{"compound": "stibnite antimony trisulfide", "system": "tellurium substitutional on sulfur, at the 4c position, 3 × Sb at ⟨d⟩ = 2.63 Å", "method": "DD-RSH-CAM", "remark": "this charge state isn't settled", "nearest-neighbour distance d_NN of Te (neighbour: S), charge +2 [Å]": 2.45, "Δr(Te) from the lattice site, q = +2 [Å]": 0.59, "nearest-neighbour distance d_NN of Te (neighbour: Sb), charge 0 [Å]": 2.83, "Δr(Te) from the lattice site, q = 0 [Å]": 0.33, "nearest-neighbour distance d_NN of Te (neighbour: Sb), charge -2 [Å]": 2.86, "Δr(Te) from the lattice site, q = -2 [Å]": 0.32}